DFT results

According to r2SCAN meta-GGA, a (0001)-oriented surface of rhombohedral Li4RuGa2 (space group R-3m) has a vacuum work function of 2.94 eV. At the r2SCAN meta-GGA level, the (12-32) surface of Nb9Ge2Sb (space group P-3c1) shows a vacuum work function of 3.79 eV.